Calculated properties

compound; symmetry; functional; remark; N(E) within ~0.2 eV of EF [states/eV per atom]
tetragonal La2BiAlO6; P4/mmm; PBE; doubtful; 0.312